Computed values

At the HSE03 level, cubic Ni<sub>3</sub>AgAl<sub>4</sub> [Im-3m, no. 229] shows a density of states within about 0.4 eV of the Fermi level of 0.304 states/eV per atom and an energy of mixing from NiAl and AgAl in the Pm-3m structure of 61.24 meV/atom.
According to BEEF-vdW, a Sb dopant on a Si site (Sb<sub>Si</sub>) in tetragonal Sc<sub>4</sub>SiTe<sub>3</sub> [I4/mmm, no. 139] (1 in 4) has a density of states within about 0.4 eV of the Fermi level of 0.534 states/eV per atom.
According to DFT-LDA, a neutral Sr-on-Ca antisite (next to 4 Au, 8 Ca and 1 Sr) in SrCa2Au [P4mm] (32-atom cell) has a density of states within about 0.4 eV of the Fermi level of 0.835 states/eV per atom.
At the HSE06 hybrid DFT level, monoclinic CaAg<sub>6</sub>In<sub>6</sub> [C2/m, no. 12] shows a density of states within about 0.4 eV of the Fermi level of 0.288 states/eV per atom.
At the DFT (PBEsol) level, a B dopant on a Ge site (B<sub>Ge</sub>) (site 4 of 4) in tetragonal Sn<sub>5</sub>Ge<sub>7</sub> [P-4m2, no. 115] (1 in 14) shows a density of states within about 0.4 eV of the Fermi level of 0.147 states/eV per atom.
At the HSE06 hybrid DFT level, a Sn dopant on an As site (Sn<sub>As</sub>) in orthorhombic MgRuAs [Pnma, no. 62] (1 in 8) shows a density of states within about 0.4 eV of the Fermi level of 0.332 states/eV per atom.
According to r2SCAN meta-GGA, Mn substituting for Ru in RuFeRhGa [F-43m] (1 in 8) has a density of states within about 0.4 eV of the Fermi level of 0.427 states/eV per atom, a spin polarisation near the Fermi level of 28.43 %, a net spin moment of the cell of 37.67 μB and a largest spin moment on one atom of 3.660 μB.
According to r²SCAN+SOC, a neutral Ag-on-Mg antisite in Mg2YAg [Cmcm] (32-atom cell) has a density of states within about 0.4 eV of the Fermi level of 0.585 states/eV per atom.
According to DFT (PBEsol), a neutral Ge-on-Cu antisite (Ge<sub>Cu</sub>) (5-fold site) in orthorhombic CaCu<sub>2</sub>GaGe [Imm2, no. 44] (25-atom cell) has a density of states within about 0.4 eV of the Fermi level of 0.338 states/eV per atom.
According to optB88-vdW, a neutral Fe-on-vanadium antisite (Fe<sub>V</sub>) in rhombohedral Ti<sub>2</sub>V<sub>3</sub>Fe [R-3m, no. 166] (24-atom cell) has a density of states within about 0.4 eV of the Fermi level of 0.943 states/eV per atom.
At the mBEEF level, trigonal Hf<sub>3</sub>Ti<sub>2</sub>Se<sub>9</sub>Te [P3m1, no. 156] shows a density of states within about 0.4 eV of the Fermi level of 0.217 states/eV per atom.
According to OFR2, a Bi dopant on an As site (Bi<sub>As</sub>) (next to 6 Nb) in hexagonal TaNbCAs [P-6m2, no. 187] (1 in 8) has a density of states within about 0.4 eV of the Fermi level of 0.355 states/eV per atom.
According to HSE06 hybrid DFT, O substituting for P (site 2 of 6) in WMo3P6As2 [Cm] (1 in 18) has a density of states within about 0.4 eV of the Fermi level of 0.130 states/eV per atom.
According to r2SCAN meta-GGA, La2Pt4AlSi3 [C222] has a density of states within about 0.4 eV of the Fermi level of 0.509 states/eV per atom.
According to r²SCAN+rVV10, a Mg dopant on a Mn site (Mg<sub>Mn</sub>) in trigonal MoMnInC [P-3m1, no. 164] (1 in 8) has a density of states within about 0.4 eV of the Fermi level of 0.471 states/eV per atom, a spin polarisation near the Fermi level of -4.52 %, a net spin moment of the cell of 15.44 μB and a largest spin moment on one atom of 2.643 μB.
According to r²SCAN+rVV10, a neutral Ni vacancy (V<sub>Ni</sub>) in tetragonal La<sub>2</sub>NiN<sub>2</sub> [I4/mmm, no. 139] (25-atom cell) has a density of states within about 0.4 eV of the Fermi level of 0.367 states/eV per atom.
According to rSCAN, a neutral Ti vacancy (V<sub>Ti</sub>) in cubic Ti<sub>4</sub>As<sub>3</sub> [I-43d, no. 220] (28-atom cell) has a density of states within about 0.4 eV of the Fermi level of 0.726 states/eV per atom.
According to r2SCAN meta-GGA, a neutral Sc vacancy (V<sub>Sc</sub>) (next to 2 C and 1 N) in rhombohedral Sc<sub>8</sub>C<sub>3</sub>N [R-3m, no. 166] (24-atom cell) has a density of states within about 0.4 eV of the Fermi level of 0.621 states/eV per atom.
At the DFT (PBEsol) level, a neutral Al-on-Ag antisite (Al<sub>Ag</sub>) in tetragonal TiAgCuAl [P4mm, no. 99] (32-atom cell) shows a density of states within about 0.4 eV of the Fermi level of 0.648 states/eV per atom.
At the HSE06 hybrid DFT level, a neutral Si interstitial in Ca2Pt3ZnSi4 [P-4m2] (40-atom cell) shows a density of states within about 0.4 eV of the Fermi level of 0.301 states/eV per atom.
At the GAM level, Re substituting for Co in Co2AlSi2 [P-3m1] (1 in 12) shows a density of states within about 0.4 eV of the Fermi level of 0.411 states/eV per atom.
According to HSE06 hybrid DFT, Mg substituting for V in VIr3 [Pm-3m] (1 in 8) has a density of states within about 0.4 eV of the Fermi level of 0.372 states/eV per atom.
According to r2SCAN meta-GGA, a Pt dopant on an Ag site (Pt<sub>Ag</sub>) in tetragonal Pd<sub>5</sub>AgP [P4/mmm, no. 123] (1 in 4) has a density of states within about 0.4 eV of the Fermi level of 0.503 states/eV per atom.
According to AM05, L12 AuAg3 [Pm-3m] has a density of states within about 0.4 eV of the Fermi level of 0.275 states/eV per atom.
At the rVV10 level, V3S4 [P63/m] shows a density of states within about 0.4 eV of the Fermi level of 0.591 states/eV per atom.
According to r2SCAN meta-GGA, monoclinic TaNb<sub>5</sub>Te<sub>8</sub> [Pm, no. 6] has a density of states within about 0.4 eV of the Fermi level of 0.409 states/eV per atom and an energy of mixing from Nb3Te4 and Ta3Te4 in the P63/m structure of -0.929 meV/atom.
According to r2SCAN meta-GGA, a neutral Pd vacancy in Mg2Zr3Pd3 [P63/mcm] (32-atom cell) has a density of states within about 0.4 eV of the Fermi level of 0.776 states/eV per atom.
According to HSE06 hybrid DFT, cubic V<sub>3</sub>W<sub>5</sub> [Im-3m, no. 229] has a density of states within about 0.4 eV of the Fermi level of 0.503 states/eV per atom.
At the MVS level, Cd substituting for Mg in Mg2PdNi [P4/mmm] (1 in 16) shows a density of states within about 0.4 eV of the Fermi level of 0.371 states/eV per atom.
At the HSEsol level, ReSe7TeW3 [No. 6] shows a density of states within about 0.4 eV of the Fermi level of 0.174 states/eV per atom.
At the HSE06 hybrid DFT level, monoclinic FePd<sub>8</sub>Ni<sub>2</sub> [C2/m, no. 12] shows a density of states within about 0.4 eV of the Fermi level of 0.389 states/eV per atom, a spin polarisation near the Fermi level of -50.09 % and a largest spin moment on one atom of 3.830 μB.
At the DFT (PBEsol) level, rhombohedral Cu<sub>3</sub>HgCo<sub>4</sub>S<sub>8</sub> [R-3m, no. 166] shows a density of states within about 0.4 eV of the Fermi level of 0.327 states/eV per atom and an energy of mixing from HgCoS2 and CuCoS2 in the R-3m structure of 14.87 meV/atom.